Simulation summary

Crystal	System	Theory	Remark	Breaking C-H bond distance at the TS [Å]	ν‡ (magnitude of the imaginary frequency, fixed slab) [cm⁻¹]	net Bader charge of the adsorbate at the transition state [e]	ZPE(TS) − ZPE(reactant state) [eV]
the reaction Rh(EtCp)(chd)* → Rh(cyclo[C(CHCH3)CHCHCHCH])(chd)* + H* on Rh(111) precovered with 1.3 (EtCp) per nm²	1.57 nm² cell, chd: 1,3-cyclohexadiene	rev-vdW-DF2	-	1.44	835	0.00	-0.17
reaction Ni(CH2CHCH2)(Cp)* → Ni(CH2CHCH)(Cp)* + H* on Si-terminated NiSi2(111) precovered with 15.6 Si per nm²	in-plane cell area 1.15 nm²	rev-vdW-DF2	the surface itself rearranges; the layer rearranges into a lower form than its reference; the barrier may be too low, as DFT didn't follow the whole path	1.77	583	-0.50	-0.14
reaction NiCp(NO)* → Ni(cyclo[CCHCHCHCH])(NO)* + H* on Al/Ni-terminated NiAl(110) precovered with 10.7 H per nm²	in-plane cell area 0.94 nm²	rev-vdW-DF2	the barrier may be too high, as the path starts above the reactants' lowest state; the layer rearranges into a higher form than its reference, and a lower one may exist	1.87	42	-2.19	-0.15
reaction acac* → CH3C(O)CHC(CH2)O* + H* on Al/Cu-terminated η2-CuAl(001) (axes b < c < a)	acac: acetylacetonate	rev-vdW-DF2	-	1.64	834	-2.10	-0.18
reaction IrCp(CO)2* → Ir(cyclo[CCHCHCHCH])(CO)2* + H* on Ir(211) precovered with 1.6 (Cp) per nm²	in-plane cell area 1.82 nm²	rev-vdW-DF2	-	1.57	800	-0.42	-0.12
reaction C6H6* → cyclo[CCHCHCHCHCH]* + H* on Si/Ti-terminated C54-TiSi2(131) (axes a < b < c)	-	rev-vdW-DF2	-	1.67	945	-0.98	-0.20
Mo(N(CH3)2)4* → Mo(CH3NCH2)(N(CH3)2)3* + H* on Si-precovered Mo(321) (5.4 Si/nm²)	in-plane cell area 1.67 nm²	rev-vdW-DF2	-	1.59	788	0.23	-0.15
the reaction OC(O)CHC(O)O* → OC(O)CC(O)O* + H* on Pt(111)	-	rev-vdW-DF2	-	1.54	749	-0.83	-0.16
reaction Mo((CH3)3CN)2(N(CH3)2)2* → Mo(CH3C(CH2)(CH3)N)((CH3)3CN)(N(CH3)2)2* + H* on Si-terminated tetragonal MoSi2(112) precovered with 4.8 Cl per nm²	in-plane cell area 1.65 nm²	rev-vdW-DF2	the surface itself rearranges; the layer rearranges into a higher form than its reference, and a lower one may exist	1.64	870	-0.67	-0.22